DFT (PBEsol) run on SiC (space group P6_3mc), 4H phase, compressed in the [10-10] direction, lateral and shear stresses relaxed (remark: not checked against measurements) finished: compressive σ_ideal (Cauchy stress, first peak) = 64.1 GPa, nominal compressive strain at the stress maximum = 16 %
HSE06 on r2SCAN geometries run on Si (space group Fd-3m), compressive loading in the [110] direction, uniaxial stress state (remark: not checked against measurements; a rough estimate, from a coarse k-mesh) finished: estimated ideal compressive strength σc (stress at the r2SCAN peak strain) = 25.0 GPa
DFT (r2SCAN) run on TaN (space group P-6m2), WC-type phase, compressed in the [0001] direction under uniaxial stress conditions (remark: not checked against measurements; in r2SCAN an instability sets in before the peak) finished: compressive σ_ideal (Cauchy stress, first peak) = 356.1 GPa, nominal compressive strain at the stress maximum = 25 %, theoretical strength as a fraction of the modulus of elasticity E = 0.439
DFT (PBEsol) run on GaAs (space group F-43m), compressive loading in the [110] direction, uniaxial stress state (remark: not checked against measurements; in r2SCAN an instability sets in before the peak) finished: compressive σ_ideal (Cauchy stress, first peak) = 20.6 GPa, nominal compressive strain at the stress maximum = 16 %
DFT (r2SCAN) run on AlN (space group P6_3mc), wurtzite phase, under uniaxial compressive stress in the [2-1-10] direction (remark: not checked against measurements; in r2SCAN an instability sets in before the peak) finished: compressive σ_ideal (Cauchy stress, first peak) = 262.6 GPa, nominal compressive strain at the stress maximum = 29 %, theoretical strength as a fraction of the modulus of elasticity E = 0.749
RPBE run on LiNbO3 (space group R3c), LiNbO3-type structure, in compression along [10-10], other stresses relaxed (remark: not checked against measurements; in r2SCAN an instability sets in before the peak; the crystal gives way abruptly) finished: compressive σ_ideal (Cauchy stress, first peak) = 37.0 GPa, nominal compressive strain at the stress maximum = 17.5 %
HSE06 on r2SCAN geometries run on C (space group Fd-3m), compressive loading in the [111] direction, uniaxial stress state (remark: not checked against measurements) finished: estimated ideal compressive strength σc (stress at the r2SCAN peak strain) = 559.0 GPa
HSE06 on r2SCAN geometries run on InP (space group F-43m), compressive loading in the [111] direction, uniaxial stress state (remark: not checked against measurements) finished: estimated ideal compressive strength σc (stress at the r2SCAN peak strain) = 19.5 GPa
DFT (PBEsol) run on NiSi (space group Pnma), MnP-type structure, axes b < a < c, in compression along [100], other stresses relaxed (remark: not checked against measurements; not well converged with the k-mesh, so an early peak may not be real) finished: compressive σ_ideal (Cauchy stress, first peak) = 40.9 GPa, nominal compressive strain at the stress maximum = 15.4 %
RPBE run on Mo (space group Im-3m), compressive loading in the [110] direction, uniaxial stress state (remark: not checked against measurements) finished: compressive σ_ideal (Cauchy stress, first peak) = 29.4 GPa, nominal compressive strain at the stress maximum = 12 %
DFT (PBEsol) run on Ru (space group P6_3/mmc), compressive loading in the [2-1-10] direction, uniaxial stress state (remark: not checked against measurements; in r2SCAN an instability sets in before the peak) finished: compressive σ_ideal (Cauchy stress, first peak) = 127.7 GPa, nominal compressive strain at the stress maximum = 16 %
DFT (r2SCAN) run on Al (space group Fm-3m), compressive loading in the [100] direction, uniaxial stress state (remark: not checked against measurements) finished: compressive σ_ideal (Cauchy stress, first peak) = 9.40 GPa, nominal compressive strain at the stress maximum = 11.2 %, theoretical strength as a fraction of the modulus of elasticity E = 0.094
RPBE run on HfO2 (space group P2_1/c), monoclinic baddeleyite, a < b < c, β = 100°, under uniaxial compressive stress along [100] (remark: not checked against measurements) finished: compressive σ_ideal (Cauchy stress, first peak) = 18.1 GPa, nominal compressive strain at the stress maximum = 12 %
DFT (PBEsol) run on Ir (space group Fm-3m), compressive loading in the [110] direction, uniaxial stress state (remark: not checked against measurements; in r2SCAN an instability sets in before the peak) finished: compressive σ_ideal (Cauchy stress, first peak) = 202.9 GPa, nominal compressive strain at the stress maximum = 17.4 %
DFT (r2SCAN) run on TiN (space group Fm-3m), compressive loading in the [111] direction, uniaxial stress state (remark: not checked against measurements) finished: compressive σ_ideal (Cauchy stress, first peak) = 72.8 GPa, nominal compressive strain at the stress maximum = 19.3 %, theoretical strength as a fraction of the modulus of elasticity E = 0.159